## NaAlSi, slab model of the (100) surface, approximately 8 Å thick
DFT-r2SCAN results
calculated minimum direct energy gap: 0.335 eV